LDA predicts that Tl2ZrBr6 (C2/m, No. 12) has a theoretical lowest direct bandgap of 2.542 eV.